First-principles data

CoSi2(111) (Si-terminated)/WC-type TaN(0001) (N-terminated) CSL interface with Ti in place of Co, solute on an Co site, 0.8 Å from the interface, 0.86 nm²/solute, 7:12 matched surface cells, rotated 10.9°, TaN strained by -2.2%/-2.2% by DFT (r2SCAN) (remark: not checked against measurements; an idealized interface, with no sites tried inside the TaN; a lower structure may exist; the clean interface may be only metastable) -> segregation energy from its most stable form, off the lattice sites beside an empty Co site, in bulk CoSi2 (negative if bound) -1.78 eV
Ti substituting for Co at the Σ11 (113)[1-10] symmetric tilt grain boundary in fluorite CoSi2, one solute atom per 0.94 nm² by DFT (PBEsol) (remark: not checked against measurements; the solute relaxes over 1 Å off that site) -> segregation energy from its most stable form, off the lattice sites beside an empty Co site, in bulk CoSi2 (negative if bound) (most stable site) -1.20 eV
W substituting for Co at the coincidence interface of Si-terminated CoSi2(111) with β-Si3N4(0001), substituting on the most open Co site, one solute atom per 0.49 nm², matched at 4:1 surface cells, rotated by 0°, Si3N4 strained by -1.2% and -1.2% by DFT (r2SCAN) (remark: not checked against measurements; an idealized interface, with no sites tried inside the Si3N4; depends on the coverage, as the cell is narrow) -> segregation energy from its most stable form, off the lattice sites beside an empty Co site, in bulk CoSi2 (negative if bound) -1.18 eV